When Ge2HfO8Pb (#35) is calculated with PBEsol, the ΔE_f is -1.9 eV per atom. We ran r2SCAN on Ba2AsTaO6 (Fm-3m) and found that its hole effective mass m_h* harmonically averaged over directions is 0.324 m₀. When BaClO2Y (#99) is calculated with PBEsol, the bulk modulus B is 49 GPa. We ran HSE06 on AsBaISr (#160) (biaxially strained by +0.8% in the (11-20) plane) and found that its lowest optical phonon frequency at Γ (imaginary shown as negative) is 47.47 cm^-1. We ran r2SCAN on the Pd-Cu-Sn compound Pd2CuSn4 (#166) (P = 3 GPa) and found that its electronic density of states near the Fermi level (within about 0.2 eV) is 0.336 states/eV per atom. We ran PBEsol on the strontium iron iridium selenide SrFeIrSe6 (#149) and found that its volume is 22 Å^3/atom. We ran rVV10 on ordered HfSe1.5Te0.5 (#8) and found that its lowest optical phonon frequency at Γ (imaginary shown as negative) is 50.39 cm^-1. When Sr2CoIrIn4 (Amm2) is calculated with HSE06, the lowest optical phonon frequency at Γ (imaginary shown as negative) is 71.93 cm^-1.